Crystal  Case  Theory  Remark  Result
clean Ru(0001) surface  reaction HfCpCl3 → C5H4Cl3Hf* + H* (by C-H scission; HfCpCl3 = trichloro(cyclopentadienyl)hafnium), surface cell area 1.01 nm²  RPBE//r2SCAN+rVV10  r2SCAN+rVV10 missed its lab check on barriers  transition-state energy (relative to the separated reactants) 0.70 eV
a-Al2O3 with a surface OH coverage of 7.2 per nm²  reaction O-H* + AlMe3 → O-AlMe2* + CH4 (AlMe3 = trimethylaluminium) at a full inhibitor layer of aniline (bound by aniline + OH* → C6H6N* + H2O; 4.5 per nm²), surface cell area 1.11 nm²  ωB97M-V//r2SCAN+rVV10  not checked against measurements; one patch of a glass that a learned potential made; the slab has a lower form  transition-state energy (relative to the separated reactants) 0.40 eV; activation barrier (from the adsorbed state) 0.92 eV; shift of the transition-state energy by the inhibitor (inhibited less uninhibited surface, each at its best site) 1.73 eV; reaction energy (from the separated reactants to the adsorbed products) -1.05 eV; reaction energy (from the separated reactants to the separated products) -2.51 eV
methylated a-SiO2 (SiOCH model) with 2.8 Si-CH3 and 1.4 OH per nm²  reaction O-H* + Ru(cymene)(chd) → O-Ru(chd)(cymene·H)* (Ru(cymene)(chd) = (1,3-cyclohexadiene)(p-cymene)ruthenium) at a full inhibitor layer of acetic acid (bound by AcOH + OH* → C2H3O2* + H2O; 0.7 per nm²), surface cell area 1.45 nm²  rev-vdW-DF2//r2SCAN+rVV10  not checked against measurements; an unconfirmed saddle; one patch of a glass that a learned potential made; the slab may have a lower form  transition-state energy (relative to the separated reactants) 1.40 eV; activation barrier (from the adsorbed state) 2.09 eV; shift of the transition-state energy by the inhibitor (inhibited less uninhibited surface, each at its best site) 0.63 eV
clean W(110) surface  reaction [C2H5O]* + Mo(CO)6 → [C2H5O]Mo(CO)5* + CO at a full inhibitor layer of ethanol (bound by EtOH → C2H5O* + ½ H2; 6.7 per nm²), surface cell area 1.48 nm²  r2SCAN+rVV10  not checked against measurements; from a constrained structure, not a true saddle  transition-state energy (relative to the separated reactants) 4.35 eV; activation barrier (from the adsorbed state) 4.77 eV
amorphous Si3N4 with 4.3×10¹⁴ cm⁻² NH2 and 4.3×10¹⁴ cm⁻² NH  reaction N-H* + WF6 → N-WF5* + HF, surface cell area 1.16 nm²  rev-vdW-DF2//r2SCAN+rVV10  r2SCAN+rVV10 missed its lab check on barriers; its edge-sharing tetrahedra may be unusually reactive; one patch of a glass that a learned potential made; the saddle may be that of another motion; the slab has a lower form  transition-state energy (relative to the separated reactants) -0.32 eV